DFT results

According to r2SCAN, Al12Sr8O21Te2 (space group Pm) has a r2SCAN high-frequency relative permittivity of 3.30. At the r2SCAN level, Ag5PSe4Cl2 (space group Amm2) shows a r2SCAN high-frequency relative permittivity of 6.84. At the r2SCAN level, CsH2PO4 (space group Fdd2) shows a r2SCAN high-frequency relative permittivity of 2.34. According to r2SCAN, the rubidium silver telluride RbAgTe (space group P6_3/mmc) has a r2SCAN high-frequency relative permittivity of 6.44. At the r2SCAN level, the potassium lithium aluminum phosphide K2LiAlP2 (space group Ibam) shows a r2SCAN high-frequency relative permittivity of 5.32. According to r2SCAN, Ta(TeO3)2Cl (space group R-3m) has a r2SCAN high-frequency relative permittivity of 4.49. According to r2SCAN, Ba2Mg(BO3)2 (space group R-3m) has a r2SCAN high-frequency relative permittivity of 3.27. According to r2SCAN, BaCaCl8 (space group C2/m) has a r2SCAN high-frequency relative permittivity of 3.07.